Calculated properties

RPBE//rev-vdW-DF2 gives N2H4(ads) on Ru(0001) at a preadsorbed dmpd coverage of 1.3 nm⁻² (1.59 nm² cell, dmpd: 2,4-dimethylpentadienyl) (remark: the same calculation in rev-vdW-DF2 missed its lab check on clean surfaces) an adsorption energy (negative if bound) of -0.44 eV.